| Compound | Space group | Method | Volume per atom [Å^3/atom] |
|---|---|---|---|
| Ba2La3As4 | P63/mcm | DFT-r2SCAN | 32 |
| CdVF4 | P21/c | DFT-r2SCAN | 12 |